DFT results

With r²SCAN+rVV10, we obtain for CaFe4(AsO4)2(SO4)4 [Fddd] a calculated band gap of 1.34 eV.